Calculated properties

## InGaZnO$_4$ with an amorphous structure, O atom (bonded to 1 In, 1 Ga and 2 Zn; 2.89 Å from the defect) at interstitial H (charge +1; as a hydroxyl; nearest metals In at 2.5 Å, Ga at 2.6 Å, Ga at 2.7 Å, Zn at 2.7 Å and In at 3.0 Å)
HSE06 on r2SCAN geometries results
remark: such values missed their lab check; a learned potential made the glass
C_Q(¹⁷O): 2.06 MHz